NiPdZn2As2 (space group P-4m2) by LAK → computed band gap 0.00 eV
lanthanum scandium aluminum nitride La2Sc2AlN5 (space group No. 160) by r²SCAN+rVV10 → computed band gap 0.21 eV